r²SCAN with spin–orbit coupling gives AsBa<sub>3</sub>P<sub>2</sub> in P-62m, #189 a VB spin splitting of 0.00 meV and a conduction-band spin splitting of 0.00 meV.